crystal  symmetry  system  functional  remark  result  lab value
gaseous Sc(SiH3)Cl2  -  name: dichloro(silyl)scandium  binary-encounter-Bethe (BEB) theory on Hartree-Fock orbitals with an ωB97M-V threshold  not checked against measurements; Hartree-Fock's electronic state may differ from DFT's  total electron ionization cross section at 70 eV 14.0 Å²; total electron ionization cross section at 100 eV 13.2 Å²; total electron ionization cross section at 200 eV 10.1 Å²; total electron ionization cross section at 500 eV 5.74 Å²; total electron ionization cross section at 1000 eV 3.44 Å²  -
SiO2-covered Si3N4  -  O vacancy (charge 0; 2.7 Å into the amorphous SiO2 from the interface; nearest its centre are Si at 1.4 Å, Si at 1.5 Å and O at 2.4 Å) in a stack  PBEsol on HSE06 geometries  atoms' shifts narrowly missed their lab check; one small model of the interface  average initial-state O 1s BE shift due to the defect for 2 atoms 3.8 Å from its center 0.03 eV; initial-state shift in the 2p binding energy of one silicon atom caused by the defect centered 3.9 Å away 0.08 eV; initial-state shift in the 1s binding energy of one oxygen atom caused by the defect centered 3.9 Å away 0.05 eV  -
gas-phase dissociative electron attachment e⁻ + Ru(Me-amd)2(CO) → Ru(Me-amd)(CO)⁻ + Me-amd  -  Me-amd: N,N'-dimethylacetamidinato  r2SCAN-D4//ωB97X-D3(BJ)  not checked against measurements  E_th (thermochemical, 0 K) 2.44 eV  -
Ca-substituted polar orthorhombic HfO2 with Ca on 3.12% of cation sites and 1.56% of the O sites vacant to compensate it  -  film orientation (001), -1% biaxial strain, Hf31CaO63 simulation cell, one quasi-random structure  r2SCAN+rVV10  not checked against measurements  direction-averaged clamped-strain static permittivity 20.1; static dielectric constant perpendicular to the film plane at constant strain 21.3; average ion-clamped dielectric constant ε_∞ 4.68; ε_a at fixed strain (static, long axis) 18.0; b-axis static k value at fixed strain 21.0; static dielectric constant along the polar c axis at fixed strain 21.3  -
elementary step HN(CH3)2* + * → N(CH3)2* + H* on Mo(321)  -  -  optB88-vdW//rev-vdW-DF2  the same calculation in rev-vdW-DF2 missed its lab check  barrier height from the adsorbed reactant to the transition state 0.68 eV; E_TS relative to the gas-phase reactant -0.80 eV  -
amorphous Ga2O3  -  O vacancy (charge +1; the missing O was bonded to 3 Ga; nearest metals Ga at 1.9 Å, Ga at 2.3 Å, Ga at 2.9 Å, Ga at 3.2 Å and Ga at 3.5 Å)  LAK on r2SCAN geometries  not checked against measurements; a learned potential made the glass; this form is never the stable one in HSE06  rms width of the whole ESR spectrum from In, Ga and H hyperfine coupling 166.2 mT; root-mean-square width of the entire electron spin resonance spectrum arising from indium, gallium and hydrogen hyperfine interactions (neglecting the nucleus that broadens it most) 1.8 mT; unpaired-spin participation ratio relative to the cell size (about 180 atoms) 0.019  -
MoO(OH)Br2* + H* → MoOBr2* + H2O* on the Si-terminated (10-11) surface of hexagonal MoSi2  -  -  r2SCAN+rVV10//rev-vdW-DF2  the same calculation in rev-vdW-DF2 missed its lab check; only an estimate, as no saddle converged  activation energy relative to the separately adsorbed reactants 1.46 eV  -
Pd  Fm-3m  C trapped at a vacancy, C next to 5 Pd  r2SCAN  not checked against measurements; run without spin, though r2SCAN would give the crystal moments; a site further from the vacancy may bind it more  interstitial C–vacancy binding energy without zero-point correction (positive = attractive) 0.05 eV; ZPE-corrected binding energy of interstitial carbon to the vacancy (positive for attraction) 0.04 eV  -
C5H4C2H5 adsorbate layer on the ruthenium (0001) surface  -  slab cell with a surface area of 1.02 nm²  rev-vdW-DF2  not checked against measurements  mean energy of formation per adsorbate from CH4(g) and H2(g) at 1.0 per nm² 4.53 eV; mean energy of formation per adsorbate from CH4(g) and H2(g) at 2.0 per nm² 4.73 eV; mean energy of formation per adsorbate from CH4(g) and H2(g) at 2.9 per nm² 4.93 eV; mean energy of formation per adsorbate from CH4(g) and H2(g) at 3.9 per nm² 5.63 eV  -
tetragonal (P42/nmc) Hf0.5Zr0.5O2 with Sm on 6.25% of the cation sites and compensating vacancies on 1.56% of the O sites  -  stress-free, one quasi-random Hf15Zr15Sm2O63 cell  r2SCAN+rVV10  not checked against measurements; the tetragonal cell is distorted, and is tetragonal only on average  average ion-clamped dielectric constant ε_∞ 4.87  -
a-Si3N4 (4.3 F nm⁻², 4.3 NH nm⁻²)  -  etch step (*N)SiF3 + H2O(g) → *NH + SiF3(OH)(g) (H2O breaking the last Si-N back bond; once the site has reacted with 2 HF), at the Si atom initially coordinated to three F at 1.57, 1.57 and 1.58 Å and one N at 1.68 Å, breaking the 1.68 Å bond, 1.16 nm² supercell  rev-vdW-DF2//r2SCAN+rVV10  not checked against measurements; one patch of a glass that a learned potential made; one site of one small amorphous model; the reference surface relaxed to a lower form; the surface is metastable, as it has a lower form  adsorption energy E_ads before reaction (negative = exothermic) -0.64 eV; reaction energy from separated reactants to separated products at the most favorable site found -0.06 eV  -
antiperovskite Ni3CdN  -  structure optimized with r2SCAN  PBEsol + Boltzmann transport with a constant mean free path  not checked against measurements  orbital magnetoresistance with the field perpendicular to the current (three-axis average, field × mean free path = 100 T nm) 1.0 %; orbital magnetoresistance with the field perpendicular to the current (three-axis average, field × mean free path = 1000 T nm) 29 %; relative resistivity change from orbital motion in a longitudinal magnetic field, averaged over three axes at Bℓ = 100 T nm 0.39 %; relative resistivity change from orbital motion in a longitudinal magnetic field, averaged over three axes at Bℓ = 1000 T nm 6.6 %  -
gas-phase DEA channel Si2H3 + e⁻ → SiH2⁻ + SiH  -  parent molecule: disilenyl radical  CCSD(T)//ωB97X-D3(BJ)  not checked against measurements  E_th (thermochemical, 0 K) 1.30 eV  -
CH2NH* ⟶ CHNH* + H* dissociation on the mixed Ru/Si-terminated (110) facet of RuSi (CsCl type)  -  -  rev-vdW-DF2  -  C-H bond length in the transition state (breaking bond) 1.56 Å; transition-state imaginary-mode wavenumber with immobile slab atoms, sign dropped 678 cm⁻¹; net Bader charge of the adsorbate at the transition state -0.77 e; zero-point vibrational energy correction to the forward reaction barrier -0.14 eV  -
amorphous In-Ga-Zn oxide (In:Ga:Zn = 1:1:2)  -  In atom (neighbours O at 2.13, 2.22, 2.24, 2.42 and 2.43 Å; H at 1.88 Å; nearest metal Zn at 3.10 Å; 1.88 Å from the defect) at an O vacancy holding one H (charge 0; as H on metal; the missing O was bonded to 2 In and 2 Zn; nearest metals In at 1.9 Å, Zn at 2.0 Å, Zn at 2.2 Å, In at 2.7 Å and Zn at 3.5 Å)  r2SCAN  not checked against measurements; a learned potential made the glass; this method's Ga and In couplings were 30 to 70% too small in two measured radicals; the isotropic part lacks core polarization; this form is never the stable one in HSE06  ¹¹⁵In Fermi contact hyperfine coupling 242 MHz; ¹¹⁵In HFCC (smallest-magnitude principal component) 234 MHz; principal hyperfine parameter A_ii of ¹¹⁵In (second largest in magnitude) 234 MHz; ¹¹⁵In A-tensor principal value (largest by absolute value) 259 MHz  -
vacuum-separated ZrO2 (101) slab containing 6 cation planes and constructed from the tetragonal structure (space group P42/nmc)  -  indexed using lattice constants 3.6 × 3.6 × 5.2 Å, uncoated, 1 V_O and 2 Zr-site La per lateral cell of 45 Å², dopants confined to the second cation plane from the top  r2SCAN+rVV10  not checked against measurements; the doped film is only metastable; the k-mesh can miss a band edge  ionization energy of the surface near the dopants 5.91 eV; ionization potential on the side away from the dopants 7.15 eV; EA (surface nearest the dopants) 2.18 eV; E_vac − E_CBM at the far surface 3.42 eV; computed energy band gap (counting any surface states) 3.73 eV  -
nitrogen-on-oxygen substitutional defect in amorphous indium-gallium-zinc oxide (In:Ga:Zn molar ratio of 1:4:1)  -  O site originally coordinated by three Ga atoms at 1.81, 1.93 and 1.94 Å  HSE06  a learned potential made the glass; not checked against measurements, and a related check on crystals missed; one site in one model; includes a lasting rearrangement of the glass  incorporation energy of ½N2 into the O vacancy (initial charge 0, final charge -1, Fermi energy at the CBM, negative if exothermic) -1.10 eV; incorporation energy of ½N2 into the O vacancy (initial charge +2, final charge -1, Fermi energy at the CBM, negative if exothermic) -2.06 eV  -
CH3CH2CH3 adsorbed on Cu(111)  -  -  rev-vdW-DF2  -  C–C bond length in the adsorbate 1.52 Å  -
underdense amorphous InGaZnO4 of density 5.53 g/cm³  -  O atom (bonded to 2 Ga and 1 Zn at 1.82 to 2.03 Å) (the higher in coupling of 2 such), melt-quench model no. 8, without defects  r2SCAN  such values missed their lab check; a learned potential made the glass  ¹⁷O NMR quadrupolar coupling parameter C_Q 5.30 MHz; EFG asymmetry parameter η 0.75  -
missing O atom near the interface of amorphous SiO2 with amorphous InGaZnO4  -  0.3 Å into the amorphous SiO2 from interface 1, total charge 0, reaction: the O vacancy + H2 → 2 H on its cations  HSE06  one path at one site in one model; may include a change elsewhere in the stack; not checked against measurements  forward reaction barrier 1.23 eV; reverse activation energy 2.28 eV; E_FS − E_IS -1.05 eV  -
ion-pair production in the gas phase (e + SOF4 → SF4⁺ + O⁻ + e)  -  -  B2GP-PLYP-D3(BJ)//ωB97X-D3(BJ)  not checked against measurements  E_th (thermochemical, 0 K) 13.91 eV  -
added Cu atom in a-Ta75Si25  -  optimized from starting points in the largest free-volume pockets, avg. over sites  PBEsol on r2SCAN geometries  not checked against measurements; a learned potential made the glass  solution energy relative to bulk Cu 0.71 eV  -
MoSi2-type Au2Al  -  structure optimized with r2SCAN  PBEsol + Boltzmann transport with a constant mean free path  the same calculation in r2SCAN missed its lab check; the lattice has imaginary phonons at 295 K in one or more functionals  ordinary R_H (B ∥ a, B → 0, 295 K) 1.79 ×10⁻¹⁰ m³/C; low-field ordinary Hall coefficient R_H at 295 K for B ∥ c 1.59 ×10⁻¹⁰ m³/C; orientation-averaged normal Hall coefficient at 295 K (low field, negative for n-type conduction) 1.73 ×10⁻¹⁰ m³/C  -
C2H2(ads) on a-HfO2, OH site density 6.7 /nm²  -  adsorbed as the whole molecule, 0.84 per square nanometre  rev-vdW-DF2//r2SCAN+rVV10  not checked against measurements; one small patch, and a learned potential made the glass  adsorption energy (negative if bound) -0.47 eV  -
4H-SiC  P63mc, no. 186  beryllium atom occupying a silicon lattice site, site 2b, first coordination shell 4 × C, average site–C distance 1.89 Å  HSE06  may be too deep; a lower state may be missing; the host's gap may be too narrow  E(0/1−) - E_VBM 0.40 eV; E_CBM - E(0/1−) 2.74 eV; E(1−/2−) - E_VBM 1.13 eV; E_CBM - E(1−/2−) 2.01 eV  SiC (6H, P63mc): defect level above the valence band = 320 meV (for Be, acceptor), defect level above the valence band = 0.6 eV (for Be, acceptor, second of two levels, p-type, Hall effect)
intermediate in the aqueous oxidation of the Si-Ge bond of SiH2F-GeH3 (a cluster model of SiGe) by HO2⁻  -  3 further explicit waters, etchant at 1 mol/L, multistep oxidation; at this point: adduct  ωB97M-V/SMD//B3LYP-D4  -  WBI of the Si–Ge bond to the leaving group 0.89; IAO charge on the central Si atom 0.98 e; IAO charge q(Ge) of the leaving atom 0.13 e; Si-O WBO (newly formed bond) 0.47  -
gas-phase dissociative electron attachment e⁻ + MoOCl(NEtMe) → MoOCl⁻ + NEtMe  -  -  r2SCAN-D4//ωB97X-D3(BJ)  not checked against measurements; a ground state's spin is unsure  E_th (thermochemical, 0 K) 2.01 eV  -
exit-channel complex of the gas-phase NbF5 + AlH3 → NbHF4 + AlH2F ligand exchange  -  2S+1 = 1  r2SCAN-D4//ωB97X-D3(BJ)  not checked against measurements  relative enthalpy ΔH at 298 K (isolated reactants taken as zero) -140.3 kJ/mol  -
gaseous SeHBr  -  name: bromohydridoselenium  binary-encounter-Bethe (BEB) theory on Hartree-Fock orbitals with an ωB97M-V threshold  not checked against measurements  total electron ionization cross section at 70 eV 8.53 Å²; total electron ionization cross section at 100 eV 7.91 Å²; total electron ionization cross section at 200 eV 5.84 Å²; total electron ionization cross section at 500 eV 3.24 Å²; total electron ionization cross section at 1000 eV 1.91 Å²  -
H-terminated Si(110) (one H per surface Si atom)  -  band of the bend of SiH bonded to three Si (6 modes per cell) at the reacting site before the step Si-H* + SiMe3(NMe2) → Si-SiMe3* + HNMe2, 1.3 nm² per periodic cell  rev-vdW-DF2  -  intensity-weighted mean harmonic frequency 603 cm⁻¹  -
substrate-free ZrO2 film 5 cation layers thick, cut parallel to the (111) plane of the monoclinic P21/c crystal  -  double-sided NH3 adsorption, 1 per side per 49 Å² cell  LDA on r2SCAN+rVV10 geometries  not checked against measurements  surface energy γ (mean of both faces, relative to the crystal and free NH3 at 0 K) 0.95 J m-2; total energy referenced to the bulk monoclinic (P21/c) crystal and isolated NH3 molecules at T = 0 K 292.0 meV per cation; average adsorption energy E_ads per NH3 molecule, referenced to the clean slab (negative if favourable) -1.765 eV  -
a-In-Ga-O (cation ratio In:Ga = 1:5)  -  O atom (bonded to 3 Ga; 2.72 Å from the defect) at an O vacancy (charge +2; the missing O was bonded to 4 Ga; nearest metals Ga at 2.2 Å, Ga at 2.2 Å, Ga at 2.5 Å, Ga at 2.7 Å and Ga at 3.5 Å)  r2SCAN  such values missed their lab check; a learned potential made the glass  ¹⁷O NMR quadrupolar coupling parameter C_Q 5.82 MHz; EFG asymmetry parameter η 0.18  -